DFT results

DFT-HSE06 gives substitutional Cr on the Mo site (Cr_Mo) (8-fold site) in rhombohedral Ti₂Mo₃ (space group R3̄m, No. 166) (1 in every 21 substituted) a density of states within about 0.4 eV of the Fermi level of 0.810 states/eV per atom.
DFT-PBEsol gives a neutral H interstitial (Hᵢ) in monoclinic Hf₁₀PtSb₅ (space group C2, No. 5) (32-atom host supercell) a density of states within about 0.4 eV of the Fermi level of 0.615 states/eV per atom.